{"formula": "Li2SeI6", "sg": "R-3", "case": "sheet, 1 layer", "xc": "r2SCAN+D3(BJ)", "energy of cleavage [J/m^2]": 0.21}